Computed values

According to rVV10+U, F substituting for O in Li6UO6 (R-3m) (1 in 24) has a cell spin magnetic moment of 1 μ_B and a largest atomic spin magnetic moment of 0.830 μ_B.
At the HSE06 level, Cd₃HgSe₄ (Pmc2₁) shows a volume per atom of 29.1 Å3/atom.